The reaction WF5* + H2 → WHF4* + HF on amorphous HfO₂ at 6.7 OH per nm² with surface O-WF₅* formed via O-H* + WF₆ → O-WF₅* + HF (slab cell with a surface area of 1.19 nm²) was studied in optB88-vdW//r²SCAN+rVV10 (remark: not checked against measurements; one patch of a glass that a learned potential made; the precursor's own reaction is doubtful), where its activation barrier (from the adsorbed state) equals 1.72 eV, its transition-state energy (relative to the separated reactants) equals 1.58 eV, its reaction energy (from the separated reactants to the adsorbed products) equals 0.55 eV, its reaction energy (from the separated reactants to the separated products) equals 0.93 eV and its desorption energy of the gaseous product equals 0.39 eV.